Simulation summary

amorphous InGaZnO$_{4}$ with a low mass density of 5.24 g cm⁻³, In atom (bonded to 5 O; 3.83 Å from the defect) at an O vacancy holding one H (charge -1; as H on metal; the missing O was bonded to 2 Ga and 1 Zn; nearest metals Ga at 1.4 Å, Ga at 1.4 Å, Zn at 1.9 Å, Ga at 3.8 Å and In at 3.8 Å) by r2SCAN (remark: not checked against measurements; a learned potential made the glass; metals trap two of the electrons, and in HSE06 such forms are almost never as stable as charge +1; without the cell's charged background, about 0.2 eV higher per unit of positive charge; with the core hole its sign may differ) => In 1s binding energy shift without final-state effects, relative to the In average in the defect-free film -0.08 eV, initial-state In 1s core-level binding energy shift relative to the same atom in the defect-free structure 0.04 eV
amorphous indium zinc oxide with an atomic In:Zn ratio of 1:1, In atom (bonded to 6 O; 3.89 Å from the defect) at interstitial H (charge -1; as H on metal; nearest metals In at 1.7 Å, In at 1.9 Å, In at 2.7 Å, In at 2.8 Å and In at 3.4 Å) by r2SCAN (remark: not checked against measurements; a learned potential made the glass; usually not the lowest form at this charge; without the cell's charged background, about 0.2 eV higher per unit of positive charge; with the core hole its sign may differ) => In 1s binding energy shift without final-state effects, relative to the In average in the defect-free film -0.23 eV, initial-state In 1s core-level binding energy shift relative to the same atom in the defect-free structure 0.01 eV